First-principles data

WO3 (001) on a cubic LaAlO3 (100) substrate was studied in r2SCAN+rVV10 with HSE06 band edges, where its VBO (WO3 relative to LaAlO3) equals -0.596 eV and its CBO (WO3 relative to LaAlO3) equals -3.80 eV.
Within r2SCAN+rVV10 with HSE06 band edges, V2Se9 (110) on a SnF4 (001) substrate is found to have a VBO (V2Se9 relative to SnF4) of 4.34 eV and a CBO (V2Se9 relative to SnF4) of 0.333 eV.
Within r2SCAN, tetragonal tungsten carbide (space group I4_1md) is found to have a shear elastic modulus of 307 GPa and a Young's modulus E of 736 GPa. Measurements on WC (P-6m2) find a Young's modulus of 690 GPa (297 K, approximate). Measurements on WC (hexagonal, P-6m2) find a shear modulus of 282 GPa.
KMgF3 (100) on a CaS (100) substrate was studied in r2SCAN+rVV10 with HSE06 band edges, where its VBO (KMgF3 relative to CaS) equals -4.34 eV and its CBO (KMgF3 relative to CaS) equals 2.06 eV.
Within r2SCAN+rVV10, a TiSe2 contact to single-layer SnSe is found to have an unrelaxed work of separation W_sep of 0.393 J m-2, an interlayer spacing at the contact of 3.10 angstrom, a contact work function of 5.52 eV and a vacuum-level shift ΔE_vac upon sheet adsorption of -0.665 eV.
a Ti3C2Cl2 contact to single-layer WSi2N4 was studied in r2SCAN+rVV10, where its unrelaxed work of separation W_sep equals 0.292 J m-2, its interlayer spacing at the contact equals 3.26 angstrom, its contact work function equals 4.75 eV and its vacuum-level shift ΔE_vac upon sheet adsorption equals -0.0184 eV.
Within r2SCAN+rVV10, a Co2MnGe (100)/SrTiO3 (100) stack, lattice match 2 (remark: this method failed a lab check: work of separation) is found to have a W_sep of 2.87 J m-2.
a ScNi2 (111)/IrSi (101) stack was studied in r2SCAN+rVV10, where its W_sep equals 4.13 J m-2, its shortest interatomic distance across the interface equals 2.14 angstrom and its ΔΦ (ScNi2 relative to IrSi) equals -0.468 eV.
Within r2SCAN+rVV10, an Au (111)/Cs2PtCl6 (111) stack, lattice match 2 is found to have a shortest interatomic distance across the interface of 3.07 angstrom and an interfacial dipole energy of 0.592 eV.
Within r2SCAN+rVV10 with HSE06 band edges, SiO2 (100) (P4_12_12) on a Ca2SiO4 (100) substrate is found to have a VBO (SiO2 relative to Ca2SiO4) of -1.26 eV and a CBO (SiO2 relative to Ca2SiO4) of 0.363 eV.
F-43m ZnS(100) on Pnma SrCO3(100), fit 3 was studied in r2SCAN+rVV10, where its W_sep equals 0.831 J m-2, its shortest interatomic distance across the interface equals 1.97 angstrom and its interfacial dipole energy equals 2.49 eV.
Within r2SCAN+rVV10 with HSE06 band edges, LiTa3O8 (110) on a cubic CdS (110) substrate is found to have a VBO (LiTa3O8 relative to CdS) of -2.15 eV and a CBO (LiTa3O8 relative to CdS) of 0.644 eV.